First-principles data

* Co2FeAl (Fm-3m), +2.4% biaxial strain in the (110) plane: PBEsol+DMFT largest lasting moment of a d shell in the paramagnet 2.559 μB, largest instantaneous moment of a d shell 2.773 μB
* Nb-V-Au-Ag compound NbVAu8Ag2 (P4/mmm): r2SCAN-L (remark: doubtful: it includes the strain energy of another functional's geometry) energy of formation -0.01 eV per atom
* GeSb2Te4, sheet, +2% uniaxial strain along a shortest lattice vector, other dimensions held: DFT-LDA (remark: doubtful) ionization potential 5.31 eV
* AlGa3Te3Se (Cm): MACE-MPA-0+D3(BJ) (machine-learned potential) lowest optical phonon at the zone centre (negative if imaginary) 26.07 cm⁻¹